DFT results

PBEsol+D3 predicts that Te(In) (q = 0) (site 4 of 4) in In4Ga4Se7Te (space group P1, no. 1) (32 atoms/cell) has a computed gap between filled and empty levels of 0.130 eV.
GGA-PBEsol predicts that a neutral Ti interstitial in TiNbF6 (space group Fm-3m) (32-atom cell, from the pure elements) has a defect formation energy of 4.65 eV.
r²SCAN predicts that V(Pt) (q = 0) (site 3 of 4) in Pt9Cu2In (space group P4/mmm, no. 123) (pure-element reservoirs, 24-atom supercell) has a defect formation energy of 1.56 eV.
DFT-LDA gives a two-dimensional structure of VSnS2Se2 (space group Pm, no. 6) (layer number N = 1) (remark: doubtful: it includes the strain energy of another functional's geometry) an energy of formation of -0.48 eV/atom.
GGA-PBEsol gives Sb(Cr) in TiCr2 (space group Fd-3m, no. 227) (substituted fraction x = 1/16) a substitution energy of 0.26 eV.
HSE gives BaZrPd2Sb2 (space group P-3m1, no. 164) (remark: doubtful: it includes the strain energy of another functional's geometry) an energy of formation of -1.09 eV/atom.
MS0 predicts that vanadium on the Ru site in C54 RuAl2 (substituted fraction x = 1/8) has a net spin moment of the cell of 2.969 μB and a largest spin moment on one atom of 2.026 μB.
HISS gives Cu(Si) (q = 0) in Cu2SiSe4 (space group I-42m, no. 121) (35 atoms/cell) a density of states within about 0.4 eV of the Fermi level of 0.568 states/eV per atom.